First-principles data

r2SCAN + SOC predicts that p-type carriers in hP12-tungsten diboride (remark: The undoped crystal's own electrons and holes change the coefficient by 10 μV/K or more up to 10²¹ per cm³ at 300 K, up to 10²¹ at 600 K and up to 10²¹ at 900 K, and the second set's often at heavier doping and lower temperature too. Those values, of which some even have their sign reversed, hang on the overlap, and on giving electrons and holes the same relaxation time. r2SCAN can close a real gap) has a thermopower S with 1e+18 carriers/cm³ at 300 K of -3 μV K⁻¹, a thermopower S with 1e+19 carriers/cm³ at 300 K of -3 μV K⁻¹ and a thermopower S with 1e+20 carriers/cm³ at 300 K of -3 μV K⁻¹.
HSE06 + SOC predicts that p-type carriers in monoclinic nickel diphosphide has a thermopower S with 1e+18 carriers/cm³ at 300 K of 470 μV K⁻¹, a thermopower S with 1e+19 carriers/cm³ at 300 K of 277 μV K⁻¹, a thermopower S with 1e+20 carriers/cm³ at 300 K of 121 μV K⁻¹ and a thermopower S with 1e+21 carriers/cm³ at 300 K of 63 μV K⁻¹.
r2SCAN + SOC gives electron transport in aluminum phosphate [P21, monoclinic] a thermopower S with 1e+18 carriers/cm³ at 300 K of -419 μV K⁻¹.
HSE06 + SOC gives electron transport in CoCuPtS4 [Imma, orthorhombic] a thermopower S with 1e+18 carriers/cm³ at 300 K of -518 μV K⁻¹, a thermopower S with 1e+19 carriers/cm³ at 300 K of -323 μV K⁻¹, a thermopower S with 1e+20 carriers/cm³ at 300 K of -151 μV K⁻¹ and a thermopower S with 1e+21 carriers/cm³ at 300 K of -51 μV K⁻¹.
HSE06 + SOC predicts that electron transport in zirconium silicon telluride [P4/nmm, tetragonal] has a thermopower S with 1e+21 carriers/cm³ at 300 K of -2 μV K⁻¹.
r2SCAN + SOC predicts that p-type carriers in Ba3Ge2Sr [Ibam, orthorhombic] (remark: The undoped crystal's own electrons and holes change the coefficient by 10 μV/K or more up to 10¹⁹ per cm³ at 300 K, up to 10¹⁹ at 600 K and up to 10²⁰ at 900 K, and the second set's often at heavier doping and lower temperature too. Those values, of which some even have their sign reversed, hang on the gap, and on giving electrons and holes the same relaxation time. r2SCAN usually makes a gap too narrow. HSE06 gives these bands a gap of 0.24 eV) has a thermopower S with 1e+21 carriers/cm³ at 300 K of 28 μV K⁻¹.
r2SCAN + SOC gives p-type carriers in Ba2S2SnTe2 [P21/m, monoclinic] (remark: The undoped crystal's own electrons and holes change the coefficient by 10 μV/K or more up to 10¹⁸ per cm³ at 900 K, and the second set's often at heavier doping and lower temperature too. Those values hang on the gap, and on giving electrons and holes the same relaxation time. r2SCAN usually makes a gap too narrow. HSE06 gives these bands a gap of 1.30 eV) a thermopower S with 1e+21 carriers/cm³ at 300 K of 21 μV K⁻¹.
HSE06 + SOC gives p-type carriers in indium(III) chloride [C2/m, monoclinic] a thermopower S with 1e+18 carriers/cm³ at 300 K of 754 μV K⁻¹, a thermopower S with 1e+19 carriers/cm³ at 300 K of 556 μV K⁻¹, a thermopower S with 1e+20 carriers/cm³ at 300 K of 359 μV K⁻¹ and a thermopower S with 1e+21 carriers/cm³ at 300 K of 174 μV K⁻¹.
HSE06 + SOC gives p-type carriers in zirconium diphosphide [Pnma, orthorhombic] a thermopower S with 1e+18 carriers/cm³ at 300 K of -1 μV K⁻¹, a thermopower S with 1e+19 carriers/cm³ at 300 K of -1 μV K⁻¹ and a thermopower S with 1e+20 carriers/cm³ at 300 K of -2 μV K⁻¹.
r2SCAN + SOC gives p-type carriers in AlB2Ir5Mg2 [P4/mbm, tetragonal] (remark: The undoped crystal's own electrons and holes change the coefficient by 10 μV/K or more up to 10²¹ per cm³ at 300 K, up to 10²¹ at 600 K and up to 10²¹ at 900 K, and the second set's often at heavier doping and lower temperature too. Those values hang on the overlap, and on giving electrons and holes the same relaxation time. r2SCAN can close a real gap) a thermopower S with 1e+18 carriers/cm³ at 300 K of 6 μV K⁻¹, a thermopower S with 1e+19 carriers/cm³ at 300 K of 6 μV K⁻¹ and a thermopower S with 1e+21 carriers/cm³ at 300 K of 5 μV K⁻¹.
HSE06 + SOC gives p-type carriers in zirconium disulfide [P63mc, hexagonal] a thermopower S with 1e+21 carriers/cm³ at 300 K of 47 μV K⁻¹.
r2SCAN + SOC gives electron transport in AuBaSb [P63/mmc, hexagonal] (remark: The undoped crystal's own electrons and holes change the coefficient by 10 μV/K or more up to 10¹⁹ per cm³ at 300 K, up to 10²⁰ at 600 K and up to 10²⁰ at 900 K, and the second set's often at heavier doping and lower temperature too. Those values, of which some even have their sign reversed, hang on the overlap, and on giving electrons and holes the same relaxation time. r2SCAN can close a real gap) a thermopower S with 1e+19 carriers/cm³ at 300 K of 9 μV K⁻¹.
HSE06 + SOC predicts that p-type carriers in BaLa2O5Pd [P4/mbm, tetragonal] (remark: The holes are so heavy that they may hop rather than move in bands, which the calculation assumes) has a thermopower S with 1e+18 carriers/cm³ at 300 K of 818 μV K⁻¹, a thermopower S with 1e+19 carriers/cm³ at 300 K of 620 μV K⁻¹, a thermopower S with 1e+20 carriers/cm³ at 300 K of 422 μV K⁻¹ and a thermopower S with 1e+21 carriers/cm³ at 300 K of 225 μV K⁻¹.
HSE06 + SOC gives electron transport in magnetoplumbite-type strontium hexaaluminate a thermopower S with 1e+18 carriers/cm³ at 300 K of -386 μV K⁻¹, a thermopower S with 1e+19 carriers/cm³ at 300 K of -197 μV K⁻¹ and a thermopower S with 1e+20 carriers/cm³ at 300 K of -61 μV K⁻¹.
HSE06 + SOC gives p-type carriers in F6O6Sb4Zn3 [I-43m, cubic] a thermopower S with 1e+18 carriers/cm³ at 300 K of 738 μV K⁻¹, a thermopower S with 1e+19 carriers/cm³ at 300 K of 540 μV K⁻¹, a thermopower S with 1e+20 carriers/cm³ at 300 K of 343 μV K⁻¹ and a thermopower S with 1e+21 carriers/cm³ at 300 K of 156 μV K⁻¹.
HSE06 + SOC predicts that p-type carriers in Al4C6Zr3 [R-3m, rhombohedral] has a thermopower S with 1e+18 carriers/cm³ at 300 K of -2 μV K⁻¹ and a thermopower S with 1e+19 carriers/cm³ at 300 K of -2 μV K⁻¹.